Crystal	Symmetry	System	Theory	Remark	Electron affinity [eV]
antifluorite CMg$_2$	-	(1 1 0)-oriented surface, 7.7 Å film	SCAN	-	3.56
silver sulfide Ag$_2$S$_3$	Fdd2	(1 0 0)-oriented surface, 12.0 Å film	LDA	-	4.69
cesium potassium chromium bromide Cs$_2$KCrBr$_6$	Fm$\bar{3}$m	(1 1 0)-oriented surface, 7.9 Å film	r2SCAN+rVV10	-	3.87
ordered Cd$_{0.8}$Zn$_{0.2}$Se$_{0.4}$Te$_{0.6}$	Imm2	(0 1 0)-oriented surface, 8.8 Å film	PBEsol	-	4.04
Cl$_3$IPdRb$_2$	Amm2	(1 1 0)-oriented surface, 10.3 Å film	sX-LDA	-	4.00
barium magnesium sulfide BaMgS$_2$	Pnma	(1 0 0)-oriented surface, 10.7 Å film	EV93	-	2.83
hafnium vanadium oxide HfVO$_4$	P2$_1$/c	(0 1 0)-oriented surface, 7.7 Å film	r²SCAN	-	5.14
O$_3$SiZn ilmenite	-	(11$\bar{2}$0)-oriented surface, 4.8 Å film	optB88-vdW	-	4.02
B2NP	Pmn21	(100) surface, 4.3 Å film	HSE06	-	4.78
InGa2AlSe6	C2/c	(110) surface, 8.4 Å film	HSE06	-	4.16
K4BeP2	R-3m	(11-20) surface, 13.8 Å film	vdW-DF3-opt1	-	2.47
Al$_2$GeO$_5$	Cmcm	(0 0 1)-oriented surface, 4.7 Å film	SCAN	-	2.90
Cd3Zn2SeTe4	I-4m2	(100) surface, 4.4 Å film	r²SCAN	-	3.50
GeO$_2$	Cc	(0 1 0)-oriented surface, 13.4 Å film	rSCAN	doubtful: the cells may differ in a second way, such as a distortion that only some of them made, so their differences needn't come from the stated change	4.87
ordered In$_{0.8}$Al$_{0.2}$P$_{0.4}$Sb$_{0.6}$	C2	(1 0 0)-oriented surface, 9.7 Å film	r²SCAN	-	3.42
calcium cadmium antimonide Ca$_2$CdSb$_2$	Cmc2$_1$	(1 0 0)-oriented surface, 9.2 Å film	BEEF-vdW	-	3.63